Compound; System; Functional; Remark; Result
GeSe in the amorphous state; one H2O molecule, at one cell's bottleneck, in a ring of 8 Ge and 6 Se atoms, centred 2.29 Å from the nearest atom of the undisturbed glass, closest contact O to Ge 2.09 Å; transition-state theory on r2SCAN+rVV10; "not checked against measurements; a learned potential made the glass; a lower path may be missing; uncertain by an order of magnitude or more; a real film may be far more permeable"; "cell-specific log10 permeability (mol/(m s Pa), dilute gas, T = 200 °C) -22.1; cell-specific log10 permeability (mol/(m s Pa), dilute gas, T = 400 °C) -20.2"
GeSe2 in the amorphous state; one Ne atom, at one cell's bottleneck, in a ring of 10 Ge and 10 Se atoms, centred 2.5 Å from the nearest atom of the undisturbed glass, closest contact Ne to Se 2.78 Å; transition-state theory on r2SCAN+rVV10; "not checked against measurements; a learned potential made the glass; uncertain by an order of magnitude or more; a real film may be far more permeable"; "cell-specific log10 permeability (mol/(m s Pa), dilute gas, T = 25 °C) -17.2; cell-specific log10 permeability (mol/(m s Pa), dilute gas, T = 200 °C) -15.9; cell-specific log10 permeability (mol/(m s Pa), dilute gas, T = 400 °C) -15.2"